Computed values

Compound & Space group & Theory & Result \\
\hline
monoclinic AgZn$_{4}$Ga$_{5}$ & No. 12 & r²SCAN & average Bader volume of Ag 17.8 Å3; average Bader volume of Zn 15.0 Å3; average Bader volume of Ga 17.9 Å3 \\
TmNi4B & P6/mmm & r²SCAN & average Bader volume of Tm 14.0 Å3; average Bader volume of Ni 12.4 Å3; average Bader volume of B 7.6 Å3 \\
NbWB3 & Cmcm & r²SCAN & average Bader volume of Nb 11.1 Å3; average Bader volume of W 13.1 Å3; average Bader volume of B 8.1 Å3 \\
monoclinic La$_{2}$CuAu$_{2}$ & No. 12 & r²SCAN & average Bader volume of La 23.3 Å3; average Bader volume of Cu 18.0 Å3; average Bader volume of Au 29.5 Å3 \\
C49 hafnium digermanide & - & r²SCAN & average Bader volume of Hf 14.2 Å3; average Bader volume of Ge 19.6 Å3 \\
tau-boride Ni$_{21}$Sn$_{2}$B$_{6}$ & - & r²SCAN & average Bader volume of Ni 10.2 Å3; average Bader volume of Sn 15.1 Å3; average Bader volume of B 7.2 Å3 \\
rhombohedral Mg$_{16}$Al$_{12}$P & No. 160 & r²SCAN & average Bader volume of Mg 8.2 Å3; average Bader volume of Al 33.8 Å3; average Bader volume of P 29.1 Å3 \\
triclinic Gd$_{4}$Zr$_{3}$O$_{12}$ & No. 2 & r²SCAN & average Bader volume of Gd 14.3 Å3; average Bader volume of Zr 10.5 Å3; average Bader volume of O 14.1 Å3 \\
monoclinic Ca$_{6}$Si$_{2}$O & No. 14 & r²SCAN & average Bader volume of Ca 16.0 Å3; average Bader volume of Si 49.7 Å3; average Bader volume of O 16.4 Å3 \\
cubic YBiF$_{6}$ & No. 225 & r²SCAN & average Bader volume of Y 12.6 Å3; average Bader volume of Bi 17.8 Å3; average Bader volume of F 18.4 Å3 \\
Rb2NiPd2O6 & C2/m & r²SCAN+U & average Bader volume of Rb 22.3 Å3; average Bader volume of Ni 9.3 Å3; average Bader volume of Pd 11.5 Å3; average Bader volume of O 12.8 Å3 \\
tetragonal BaCoAl$_{4}$Si$_{2}$ & No. 123 & r²SCAN & average Bader volume of Ba 23.4 Å3; average Bader volume of Co 30.3 Å3; average Bader volume of Al 9.4 Å3; average Bader volume of Si 27.6 Å3 \\
Y5Cu4Ag & P4/mmm & r²SCAN & average Bader volume of Y 16.8 Å3; average Bader volume of Cu 25.1 Å3; average Bader volume of Ag 29.0 Å3 \\
Pd14CuGe & Amm2 & r²SCAN & average Bader volume of Pd 15.1 Å3; average Bader volume of Cu 11.1 Å3; average Bader volume of Ge 13.1 Å3 \\
orthorhombic RhIrZn$_{6}$ & No. 25 & r²SCAN & average Bader volume of Rh 17.7 Å3; average Bader volume of Ir 20.0 Å3; average Bader volume of Zn 11.8 Å3 \\
tetragonal HfNb$_{2}$Te$_{2}$ & No. 139 & r²SCAN+rVV10 & average Bader volume of Hf 16.1 Å3; average Bader volume of Nb 18.7 Å3; average Bader volume of Te 30.7 Å3 \\